We ran DFT-HSE06 on In16O17 in I-4m2 and found that its theoretical direct gap E_g^dir is 0.99 eV. We ran phonons alone in r2SCAN, at 300 K on Ti4ZnC3 in P63/mmc (spin-orbit: if heavy) and found that its electron-phonon resistivity ρ_e-ph at T = 300 K is 23.44 micro-ohm cm and its conduction-electron mean free path at 300 K calculated with r2SCAN plus any correction for spin-orbit interaction is 10.7 nm. When beryllium diphosphide in P21/c is calculated with DFT-r2SCAN, the theoretical direct gap E_g^dir is 1.27 eV. We ran r2SCAN+rVV10 on Ca2Ti3O8 in R-3m and found that its formation energy is -3.42 eV/atom. When LaTa3S6 in P6322 (temperature: 300) is calculated with Boltzmann equation in PET-MAD, on a structure that the potential relaxed and DFT didn't, the direction-averaged lattice thermal conductivity at 300 K from the phonon BTE with a machine-learning interatomic potential is 5.95 W/mK, the κ_L,avg (300 K, isotopically pure, BTE, MLIP) is 6.10 W/mK, the average phonon linewidth-to-frequency ratio at 300 K from the Boltzmann transport equation with a machine-learned interatomic potential is 0.60 %, the κ_C/(κ_P + κ_C) at 300 K (phonon BTE, ML potential) is 2.07 %, the 4ph share of the total scattering rate of heat-carrying phonons at 300 K (phonon BTE with an ML potential) is 11.1 % and the thermal-conductivity-weighted median phonon mean free path at 300 K from the BTE with a machine-learning interatomic potential is 41.1 nm. We ran Boltzmann equation in PET-MAD, on a structure that the potential relaxed and DFT didn't on SrThHf2O7 in Imma (temperature: 300) and found that its κ_C/(κ_P + κ_C) at 300 K (phonon BTE, ML potential) is 18.72 %, its 4ph share of the total scattering rate of heat-carrying phonons at 300 K (phonon BTE with an ML potential) is 5.9 %, its thermal-conductivity-weighted median phonon mean free path at 300 K from the BTE with a machine-learning interatomic potential is 16.3 nm, its 300 K lattice thermal conductivity (LTC) along a from the Peierls–Boltzmann equation using a machine-learned potential is 2.87 W/mK, its κ_L along b at 300 K (BTE, MLIP) is 3.36 W/mK and its MLIP-based BTE lattice thermal conductivity along c at 300 K is 2.77 W/mK. We ran DFT-r2SCAN on HfTeSe in P2/m and found that its mean atomic volume is 29.8 A^3/atom. When a BaCa2O3(10-11) slab in P-3m1 is calculated with DFT-r2SCAN, the surface energy is 0.64 J/m^2.